Simulation summary

We ran DD-PBE0 on HSE06 geometries on an In atom occupying a Hf lattice site paired with an Y atom occupying a Hf lattice site in monoclinic hafnia (charge -1, spin 1/2, about C1 symmetry, nucleus: Hf with 7 O at 2.06 to 2.16 Å, 2.1 Å from the atom with the most spin) (remark: this charge is never the stable one; the isotropic part lacks core polarization) and found that its ¹⁷⁷Hf Fermi contact hyperfine interaction is -21.1 MHz and its ¹⁷⁷Hf dipolar HFC A_dip (A∥ = A_iso + 2A_dip) is -0.66 MHz.